DFT results

* α-aluminum oxide, nitrogen–carbon complex (N_{O}–C_{O}): HSE06 binding energy (positive if they attract) (C_O(0) + N_O(0) → C_O–N_O(0)) 2.22 eV
* HfO2 in Pca21, Al on Hf's site next to Si on Hf's site: HSE06 binding energy (positive if they attract) (Al_Hf(0) + Si_Hf(0) → Al_Hf–Si_Hf(0)) 0.69 eV, binding energy (positive if they attract) (Al_Hf(-1) + Si_Hf(0) → Al_Hf–Si_Hf(-1)) 0.72 eV, binding energy (positive if they attract) (Al_Hf(-1) + Si_Hf(-2) → Al_Hf–Si_Hf(-3)) 0.38 eV